{"formula": "IrZnGa", "sg": "#189", "xc": "LAK", "D(E) averaged from about 0.2 eV below to about 0.2 eV above EF [states/eV per atom]": 0.359}
{"formula": "Rh4Ni", "sg": "#87", "xc": "r²SCAN+rVV10", "D(E) averaged from about 0.2 eV below to about 0.2 eV above EF [states/eV per atom]": 1.434}
{"formula": "TiV2Si2C5", "sg": "#156", "case": "cell parameters taken from TiNb2Si2C5", "xc": "r²SCAN-L", "D(E) averaged from about 0.2 eV below to about 0.2 eV above EF [states/eV per atom]": 0.527}
{"formula": "Ba2AuSb", "sg": "#123", "xc": "HSE06 hybrid DFT", "D(E) averaged from about 0.2 eV below to about 0.2 eV above EF [states/eV per atom]": 0.246, "mean Fermi velocity ⟨vF⟩ [10⁵ m/s]": 6.149}
{"formula": "NbNiSi", "sg": "#129", "xc": "DFT-LDA", "D(E) averaged from about 0.2 eV below to about 0.2 eV above EF [states/eV per atom]": 0.783}
{"formula": "AlBAsSb", "sg": "#25", "case": "uniaxial strain ∥ [001]: +3%", "xc": "HSE06 hybrid DFT", "D(E) averaged from about 0.2 eV below to about 0.2 eV above EF [states/eV per atom]": 0.018}
{"formula": "ScRhPt2", "sg": "P4/mmm", "case": "+2% uniaxial strain along [100]", "xc": "HISS", "D(E) averaged from about 0.2 eV below to about 0.2 eV above EF [states/eV per atom]": 0.549, "mean Fermi velocity ⟨vF⟩ [10⁵ m/s]": 5.975, "total energy per atom referenced to zero strain [meV per atom]": 4.150, "uniaxial tensile stress (negative in compression) [GPa]": 4.580}
{"formula": "Mn3N", "sg": "#182", "xc": "r²SCAN+rVV10", "remark": "not the ground state", "D(E) averaged from about 0.2 eV below to about 0.2 eV above EF [states/eV per atom]": 0.375, "near-EF spin polarization [%]": 14.70, "largest single-site spin moment (m_max) [μ_B]": 2.977}